First-principles data

- α-cristobalite SiO2(101) with 4.9 Si-CH3 per nm², band of the umbrella of CH3 bonded to Si (8 modes per cell), 1.6 nm² cell: r2SCAN+rVV10 (remark: such values missed their lab check in r2SCAN+rVV10) harmonic freq. (intensity-weighted avg.) 1280 cm⁻¹, harmonic frequency of the deuterated isotopologue (D replacing H) 1026 cm⁻¹
- β-Si<sub>3</sub>N<sub>4</sub>(0001) with NH<sub>2</sub> and NH coverages of 6.0 and 6.0 nm⁻², band of the antisymmetric N-H stretch of weakly hydrogen-bonded NH2 bonded to Hf and Si (the lower in wavenumber of 2 such; one mode per cell) at the reacting site after the step N-HfCl2(NH2)* + NH3 → N-HfCl(NH2)2* + HCl (earlier: HfCl4 binds at N-H and loses Cl as HCl, then NH3 replaces the grafted group's Cl with NH2, releasing HCl), 1.5 nm² cell: r2SCAN+rVV10 (remark: such values missed their lab check in r2SCAN+rVV10; the product may have lower forms) harmonic vibrational wavenumber ν̃ 3522 cm⁻¹, harmonic frequency of the deuterated isotopologue (D replacing H) 2586 cm⁻¹